Compound & Case & Method & Remark & Ionisation energy of occupied level 12, counted from the highest, degenerate levels grouped [eV] & Ionisation energy of occupied level 13, counted from the highest, degenerate levels grouped [eV] & Ionisation energy of occupied level 14, counted from the highest, degenerate levels grouped [eV] \\
\hline
gaseous SiMe3(tBu) & name: (tert-butyl)trimethylsilane & G0W0@ωB97X-D3(BJ)//ωB97X-D3(BJ) & not checked against measurements & 22.0 & 22.8 & 25.1 \\